Calculated properties

crystal	system	theory	remark	log10 of the rate constant of crossing the barrier in s⁻¹ (from the adsorbed state, 100 °C)	log10 of the rate constant of crossing the barrier in s⁻¹ (from the adsorbed state, 200 °C)	log10 of the rate constant of crossing the barrier in s⁻¹ (from the adsorbed state, 300 °C)
hydroxylated α-cristobalite SiO<sub>2</sub>(101) with 4.9 single silanols per nm²	reaction O-SnMe(NMe2)2* + O3 → O-Sn(NMe2)2(OOOMe)* (oxidant's insertion; following O-H* + SnMe(NMe2)3 → O-SnMe(NMe2)2* + HNMe2; the grafted Sn is bonded to one O of the surface), slab model with a 1.63 nm² lateral cell	transition-state theory on RPBE//r²SCAN+rVV10	not checked against measurements; a spin crossing wasn't calculated; a structure isn't fully relaxed; its electronic state is in doubt; one determinant describes ozone poorly; the surface has already gained unpaired spins	-0.1	2.6	4.4